Calculated properties

When CsYCr2O8 in P-3m1 is calculated with r2SCAN shifted to the HSE06 gap, the RI at 589 nm (polarization ⊥ c) is 1.92 and the real part of the refractive index for E ∥ c at 589 nm is 1.94.

When C10H12CdN2O8S2 in P21/c is calculated with r2SCAN+rVV10 shifted to the HSE06 gap, the refractive index at 589 nm at 13° to the c axis is 1.56, the refractive index along the b axis at 589 nm is 1.81 and the refractive index at 589 nm in a direction 19° from the a axis is 1.83.

We ran r2SCAN+U shifted to the HSE06 gap on K₂UCl₆ in No. 2 and found that its refractive index at 589 nm in a direction 35° from the a axis is 1.66, its refractive index at 589 nm at 34° to the c axis is 1.68 and its n(589 nm) at 3° from the b axis is 1.69.

We ran r2SCAN shifted to the HSE06 gap on AgPH₂Se₄ in No. 1 and found that its n(589 nm) at 27° from the b axis is 2.47, its refractive index at 589 nm in a direction 41° from the a axis is 2.58 and its refractive index at 589 nm at 57° to the c axis is 2.73.

We ran r2SCAN+rVV10 shifted to the HSE06 gap on C₁₆H₁₆N₂S₂ in No. 2 and found that its n(589 nm) at 49° from the b axis is 1.65, its refractive index at 589 nm at 31° to the c axis is 1.99 and its n(589 nm) nearly ⊥ bc is 2.03.

When Fe₅O(PO₄)₃ in No. 11 is calculated with r2SCAN+U shifted to the HSE06 gap, the refractive index at 589 nm at 12° to the c axis is 1.80, the n(589 nm) at 11° from the b axis is 1.83 and the refractive index at 589 nm in a direction 3° from the a axis is 1.91.

When Np₂NCl₃ in No. 12 is calculated with r2SCAN shifted to the HSE06 gap, the n(589 nm) at 32° from the b axis is 2.35, the refractive index at 589 nm in a direction 21° from the a axis is 2.61 and the refractive index at 589 nm at 49° to the c axis is 2.92.

When CsHg₂Br in No. 11 is calculated with r2SCAN+rVV10 shifted to the HSE06 gap, the refractive index at 589 nm normal to the ab plane is 2.33, the refractive index along the b axis at 589 nm is 3.52 and the index of refraction along a at a wavelength of 589 nm is 4.15.

When C₁₄H₁₆N₂OS in No. 4 is calculated with r2SCAN+rVV10 shifted to the HSE06 gap, the refractive index along the b axis at 589 nm is 1.72, the real part of the refractive index for E ∥ c at 589 nm is 1.84 and the refractive index n at 589 nm for polarisation normal to (100) is 1.93.

We ran r2SCAN+rVV10 shifted to the HSE06 gap on In4Se3S in P63mc and found that its RI at 589 nm (polarization ⊥ c) is 2.90 and its real part of the refractive index for E ∥ c at 589 nm is 3.01.

We ran r2SCAN shifted to the HSE06 gap on CsHP₂O₆ in No. 2 and found that its n(589 nm) at 42° from the b axis is 1.51, its refractive index at 589 nm in a direction 17° from the a axis is 1.52 and its n(589 nm) at 48° from the b axis is 1.57.

We ran r2SCAN+U shifted to the HSE06 gap on NaScVCl₆ in No. 163 and found that its RI at 589 nm (polarization ⊥ c) is 1.83 and its real part of the refractive index for E ∥ c at 589 nm is 1.78.